1. sapphire (Al2O3), Pt_i, charge -1, spin 1/2, about C1 symmetry, nucleus: Pt with 3 O at 2.15 to 2.24 Å and 4 Al at 2.29 to 2.31 Å, part of the defect and with the most spin: PBEsol on HSE06 geometries (remark: transition-metal guests' couplings missed their lab check; this charge is never the stable one) isotropic ¹⁹⁵Pt hyperfine coupling constant A_iso 16852 MHz, ¹⁹⁵Pt dipolar hyperfine constant A_dip (A_∥ = A_iso + 2A_dip) 55.0 MHz
2. rutile (TiO2), Pt_Ti, charge +1, spin 1/2, about C1 symmetry, nucleus: Pt with 6 O at 1.90 to 1.99 Å, part of the defect, 1.9 Å from the atom with the most spin: r2SCAN on HSE06 geometries (remark: transition-metal guests' couplings missed their lab check; much of the isotropic part may be the PAW potential's error; the orbital term is left out, and may be large; in a test radical the isotropic part was over 25% off the all-electron value) isotropic ¹⁹⁵Pt hyperfine coupling constant A_iso -415 MHz
3. diamond cubic Si [Fd-3m], Pt on Si's site next to S on Si's site, charge +1, spin 1/2, about C1 symmetry, nucleus: Pt with 3 Si at 2.33 to 2.35 Å and 1 S at 2.45 Å, part of the defect and with the most spin: PBEsol on HSE06 geometries (remark: transition-metal guests' couplings missed their lab check; much of the isotropic part may be the PAW potential's error; the orbital term is left out, and may be large) isotropic ¹⁹⁵Pt hyperfine coupling constant A_iso -69.7 MHz